| formula | symmetry | case | functional | result |
|---|---|---|---|---|
| Ag2Ni3Sn2 | Cm | (010) surface, 6.0 Å film | MACE-MPA-0 (machine-learned potential) | surface formation energy 0.93 J m⁻² |
| Ag₄Br₃Cl | Pm-3m | - | DFT (r2SCAN) | formation enthalpy -0.57 eV per atom |